DFT results

BaTcO3 (Pm-3m) / r²SCAN / shear modulus: 104 GPa / Young's modulus: 263 GPa
yttrium platinum germanide (YPtGe) (Pmmn, #59) / r²SCAN / shear modulus: 60 GPa / Young's modulus: 156 GPa
Rh3Te8 (P21212) / r²SCAN / shear modulus: 35 GPa / Young's modulus: 90 GPa
Mn2Fe2O5 (P3m1) / r2SCAN+U+rVV10 / shear modulus: 43 GPa / Young's modulus: 113 GPa
Zn2GaAlSb2Se2 (P2_1, #4) / r2SCAN+rVV10 / shear modulus: 31 GPa / Young's modulus: 78 GPa
GaPO4 (P2_1, #4) / r²SCAN / shear modulus: 27 GPa / Young's modulus: 55 GPa
scandium zirconium oxide (Sc3ZrO6) (P2_1/m, #11) / r²SCAN / shear modulus: 95 GPa / Young's modulus: 246 GPa
Sr2LaMn2FeO9 (P-3c1) / r2SCAN+U / shear modulus: 90 GPa / Young's modulus: 233 GPa